Computed values

r²SCAN predicts that monoclinic RbNaGe2H6 (space group Pm, #6) has an average distance from the Rb site to its 9 nearest neighbors of 2.994 Å.